Calculated properties

harmonic transition-state theory on optB88-vdW//rev-vdW-DF2 run on dissociation of adsorbed NH3 into adsorbed NH2 and H on O-precovered Ir(111) (9.7 O atoms per nm²), slab cell with a surface area of 1.03 nm² (remark: the same calculation in rev-vdW-DF2 missed its lab check on clean surfaces' barriers; the layer rearranges into a higher form than its reference, and a lower one may exist; the barrier may be too high, as the path starts above the reactants' lowest state; the search may have missed a lower arrangement of the layer) finished: log10 of the forward rate constant in s⁻¹ (200 °C) = -5.7, log10 of the forward rate constant in s⁻¹ (300 °C) = -2.4, log10 of the forward rate constant in s⁻¹ (400 °C) = -0.1, log10 of the backward rate constant in s⁻¹ (300 °C, per site at unit coverages) = 10.8
harmonic transition-state theory on rev-vdW-DF2 run on F-transfer step from adsorbed Zn(C2H5)F to the Pt(111) surface, Zn(C2H5)F* → Zn(C2H5)* + F* (remark: this method missed its lab check on barriers) finished: log10 of the forward rate constant in s⁻¹ (200 °C) = 8.9, log10 of the forward rate constant in s⁻¹ (300 °C) = 9.6, log10 of the forward rate constant in s⁻¹ (400 °C) = 10.0, log10 of the backward rate constant in s⁻¹ (300 °C, per site at unit coverages) = 12.1, log10 of the reaction probability per collision from the gas (300 °C) = 0.0